DFT results

At the HSE06 level, tetragonal tantalum digermanide in I4/mmm shows an electronic density of states near the Fermi level (within about 0.2 eV) of 0.221 states/eV per atom and a mean carrier speed at the Fermi energy of 9.691 10⁵ m/s. According to HSE06, monoclinic yttrium scandium indium telluride YSc2In3Te6 in C2/m (remark: doubtful: the gap is so narrow that the bands may be crossed or inverted) has a calculated minimum direct band gap of 0.591 eV. At the r²SCAN level, monoclinic gallium aluminum selenide Ga2Al3Se8 in C2/m shows a crystallographic density D_x of 4.939 g/cm3, an average nearest-neighbor distance ⟨d_NN⟩ of 2.451 Å, a unit cell dimension a of 12.52 Å, a lattice constant b of 7.540 Å, a c lattice constant of 6.495 Å and a lattice parameter β (conventional cell) of 110.8 degrees. At the PET-OMat-S (machine-learned potential) level, orthorhombic palladium boride Pd2B in Pnnm (+2% uniaxial deformation along [001]) shows a min. optical phonon freq. at Γ (imag. as negative) of 72.67 1/cm. According to HSE06, cubic ordered PdIn0.75Ga0.25Sn in P-43m has a volume per atom of 21.6 Å^3/atom. According to WC, monoclinic SnPb3Se2S2 in C2/m (remark: doubtful: it includes the strain energy of another functional's geometry) has a mixing energy relative to Pb3SnS4 and Pb3SnSe4 in the C2/m structure of 6.487 meV/atom. At the MACE-MPA-0 (machine-learned potential) level, trigonal barium magnesium copper silicide BaMgCu2Si2 in P-3m1 shows a ΔE_f of -0.29 eV atom⁻¹. At the HSE06 level, tetragonal PdCu4 intermetallic in I4/m (+2.25% axial strain along [001] at fixed cross-section) shows an electronic density of states near the Fermi level (within about 0.2 eV) of 0.249 states/eV per atom, an energy difference ΔE with respect to the unstrained lattice of 3.268 meV/atom and a uniaxial stress σ (positive in tension) of 3.536 GPa.